Calculated properties

- BaVN2 [Cmce], (041) surface, ending in Ba over half a plane of N and 2 N, from the bulk band edges: r2SCAN EA 1.6 eV
- C15 Ir2Sc, (100)-oriented surface, outermost layer 2 Ir, subsurface Sc: r2SCAN workfunction 4.9 eV